Simulation summary

We ran MACE-MPA-0 (machine-learned potential) on tetragonal SnBiSbTe4 [I-4m2, no. 119] and found that its E_form is -0.14 eV/atom.
We ran HSE06@PBE on a two-dimensional structure of Bi2S3 (bismuth sulfide) and found that its E_vac − E_VBM is 6.82 eV.
When cubic K2LuAgI6 [Fm-3m, no. 225] is calculated with PBE+D3, the effective mass of electrons is 0.22 m_0.
We ran GGA-PBE on tetragonal Ni12HgAl3 [P4/mmm, no. 123] and found that its net magnetization is 0.19 μ_B/atom.
When cubic Ba2SnPbO6 [Fm-3m, no. 225] (under biaxial strain of +2% in the (001) plane, other dimensions fixed) is calculated with HSE, the theoretical E_gap is 0.00 eV.
When tetragonal ordered ZnS0.5Te0.5 [P-4m2, no. 115] is calculated with GGA-PBEsol, the elastic stiffness c33 is 84.39 GPa, the elastic stiffness c44 is 36.60 GPa, the Poisson's ratio (Hill) is 0.304, the speed of sound (longitudinal, polycrystalline) is 4.384 km/s, the polycrystalline transverse sound velocity is 2.328 km/s and the Debye temperature from elastic constants is 271.2 K.
When Ba2ZrTiO6 [Fm-3m] is calculated with GGA-PBEsol (remark: without LO-TO splitting), the highest phonon wavenumber at q = 0 (without LO–TO splitting) is 771 cm-1.
When monoclinic TiW7 [P2/m, no. 10] is calculated with SevenNet-0 (machine-learned potential), the mean atomic volume is 16.2 Å^3/atom.